Computed values

formula	space group	case	functional	remark	result
CaHgBr2(11-20) surface	R-3m, no. 166	t_film = 4.1 Å	DFT-LDA	-	calculated lowest direct bandgap 2.632 eV
NiV2S4	C2/m	(001) surface, 5.2 Å film	vdW-DF2	doubtful: it includes the strain energy of another functional's geometry	surface energy per unit area 1.35 J/m²
Zr2Pt2Ga(100) surface	C2/c, no. 15	t_film = 17.7 Å	r2SCAN meta-GGA	-	DOS near E_F (about ±0.2 eV) 0.732 states/eV per atom
YSi3	I4/mmm	In substituting for Si (site 2 of 2), 1 in 24	DFT (PBEsol)	-	DOS near E_F (about ±0.4 eV) 0.379 states/eV per atom
1T-hafnium(IV) telluride	P-3m1, no. 164	Ir(Hf), substituted fraction x = 1/9	r2SCAN meta-GGA	doubtful: it includes the strain energy of another functional's geometry	energy of substitution 2.81 eV
Fe11Si5	Pm-3m	Cu substituting for Fe (next to 3 Fe and 5 Si), 1 in 22	r2SCAN meta-GGA	-	DOS near E_F (about ±0.4 eV) 0.695 states/eV per atom; spin polarization ratio near the Fermi energy -22.15 %; net spin magnetization integrated over the cell 37.51 μB; maximum spin magnetic moment on a single atom 2.737 μB
Ba3Pd3Ga2SiGe6	Fmm2, no. 42	-	DFT (PBEsol)	-	DOS near E_F (about ±0.4 eV) 0.351 states/eV per atom; ΔE_mix vs. I4mm BaPdSiGe2 and I4mm BaPdGaGe2 -2.748 meV/atom
UCrC2	Pnma, no. 62	B(C) (6-fold site), substituted fraction x = 1/16	PBEsol+SOC	doubtful: it includes the strain energy of another functional's geometry	energy of substitution 0.79 eV
ZrCoBC	-	slab cut parallel to the (100) plane, ~10 Å thick, indexed on the ordered crystal's axes	DFT (PBEsol)	-	work function 4.43 eV
titanium(II) bromide	C2/m, no. 12	2D sheet, 4-layer stack	DFT-LDA	doubtful: the gap is so narrow that the bands may be crossed or inverted	calculated lowest direct bandgap 0.240 eV
titanium(I) fluoride	-	O(F) in a sheet, substituted fraction x = 1/18	r²SCAN+SOC	-	DOS near E_F (about ±0.4 eV) 0.191 states/eV per atom
RbNaHgF6	P312, no. 149	F(i)^0, 27-site supercell, all Δμ = 0 relative to the elemental phases	r2SCAN meta-GGA	-	energy of formation -0.24 eV
MgLaNi2Ga2	P-3m1, no. 164	Mg(Ni)^0, 24-site supercell, all Δμ = 0 relative to the elemental phases	optPBE-vdW	doubtful: it includes the strain energy of another functional's geometry	energy of formation 1.20 eV
GeBi4Te7	P-3m1, no. 164	Mo(Ge), substituted fraction x = 1/4	r2SCAN meta-GGA	doubtful: the moment doesn't fit the electron count, so bands are partly filled on this k-mesh	net spin magnetization integrated over the cell 3.772 μB; maximum spin magnetic moment on a single atom 2.669 μB
Si5CGe4	Cm	In substituting for Si (site 4 of 5), 1 in 20	r2SCAN meta-GGA	-	DOS near E_F (about ±0.4 eV) 0.113 states/eV per atom
LaAgZn2	Fm-3m, no. 225	Sn(Zn), substituted fraction x = 1/16	DFT (PBEsol)	-	DOS near E_F (about ±0.4 eV) 0.423 states/eV per atom
AgAuP2O4	Pm, no. 6	-	rev-vdW-DF2	-	volume 15.3 A^3/atom
Zr6TiBi2	P-62m	-	HSEsol	-	K_0 107 GPa
Y3PS2(10-10) surface	P-3m1, no. 164	t_film = 13.5 Å	r2SCAN meta-GGA	-	surface energy per unit area 1.30 J/m²
RuNiAl2	P4/mmm, no. 123	-	r2SCAN meta-GGA	-	DOS near E_F (about ±0.4 eV) 0.246 states/eV per atom
TiPt2(010) surface	Immm, no. 71	t_film = 7.5 Å	HSE03+SOC	doubtful: it includes the strain energy of another functional's geometry	surface energy per unit area 2.72 J/m²
wolfram	Pm-3n, no. 223	Ca(W) (12-fold site), substituted fraction x = 1/32	DFT (PBEsol)	-	energy of substitution 4.61 eV
ordered CaAl1.5Ga0.5B2O7	R3, no. 146	-	DFT (PBEsol)	-	formation energy per atom -2.79 eV atom⁻¹
ScIn4GaN6	P3	Pb substituting for In (site 1 of 2), 1 in 12	DFT (PBEsol)	-	energy of substitution 1.96 eV